* methylated amorphous SiO2 (a model of SiOCH), with 2.8 Si-CH3 and 1.4 OH per nm², carrying the product of O-H* + Ru(cymene)(chd) → O-Ru(cymene)(chd·H)*, reaction Ru(cymene)(chd·H)* + H2 → RuH(cymene)* + chd·H2, cell footprint 1.45 nm²: HSE06-D3(BJ)//r²SCAN+rVV10 (remark: not checked against measurements; a higher saddle may lie on the way; a lower path may exist; one patch of a glass that a learned potential made; the slab may have a lower form) activation barrier (from the adsorbed state) 0.58 eV, transition-state energy (relative to the separated reactants) 0.49 eV
* (2×1)-reconstructed Si(001) slab with the remaining surface sites capped by Cl atoms, reaction BCl3(g) → BCl2* + Cl* (dissociative adsorption) at the two atoms of one dimer (bare Si and bare Si), calculated in a cell of 2.36 square nanometers: HSE06-D3(BJ)//r²SCAN+rVV10 with a ωB97M-V cluster correction (remark: r2SCAN+rVV10 missed its lab check on barriers; a barrierless path may exist) activation barrier (from the adsorbed state) 0.18 eV, transition-state energy (relative to the separated reactants) -0.19 eV, reverse barrier 2.14 eV, overall barrier (largest rise from any state to a later one) 0.18 eV
* Si$_{0.5}$Ge$_{0.5}$(100)-(2×1) with its dimer atoms each bearing one H, etch step (*Ge)(*GeH)(*Si)SiH + HF(g) + HF(g) → (*Ge)(*GeH)(*Si)SiF + HF(g) + H2(g) (HF replacing H, with a second HF as the proton's relay), bonded neighbors of one Si in the initial state: H (1.49 Å), Si (2.36 Å), Ge (2.40 Å), Ge (2.45 Å), lateral cell area 1.22 nm²: rev-vdW-DF2//r²SCAN+rVV10 (remark: r2SCAN+rVV10 missed its lab check on barriers; one random arrangement of the alloy) activation barrier (from the adsorbed state) 1.01 eV, transition-state energy (relative to the separated reactants) 0.53 eV, reverse barrier (from the adsorbed products) 1.91 eV
* amorphous Si3N4 with 4.3 NH2 and 4.3 NH per nm², reaction tBuCOOH → O2CtBu* + H* (by O-H scission, opening one of the surface's Si-N bonds; tBuCOOH = pivalic acid), 1.16 nm² cell: r²SCAN+rVV10 (remark: this method missed its lab check on barriers; its edge-sharing tetrahedra may be unusually reactive; one patch of a glass that a learned potential made; the slab has a lower form) activation barrier (from the adsorbed state) 0.43 eV, transition-state energy (relative to the separated reactants) -0.65 eV